Within PBEsol+DMFT, the (100) face of MnCoSn4 in I422, no. 97 (9.6 Å film) is found to have a largest long-lived d-shell local moment in the paramagnetic state of 3.175 Bohr magnetons and a maximum short-time (τ = 0) d-shell moment of 3.384 Bohr magnetons.
Ti5Cr3N8 in P4mm, no. 99 was studied in PBEsol+DMFT, where its largest long-lived d-shell local moment in the paramagnetic state equals 2.349 Bohr magnetons and its maximum short-time (τ = 0) d-shell moment equals 2.738 Bohr magnetons.
Within PBEsol+DMFT, the Zr(Ta) defect (next to 12 Co and 4 Ta) in ordered Ta0.75Nb0.25Co2 in P-4m2, no. 115 (1 in 6) is found to have a largest long-lived d-shell local moment in the paramagnetic state of 0.284 Bohr magnetons and a maximum short-time (τ = 0) d-shell moment of 1.755 Bohr magnetons.
CaTi2Ga4 in I4/mmm was studied in PBEsol+DMFT, where its largest long-lived d-shell local moment in the paramagnetic state equals 0.336 Bohr magnetons, its maximum short-time (τ = 0) d-shell moment equals 1.678 Bohr magnetons and its effective mass enhancement equals 1.214.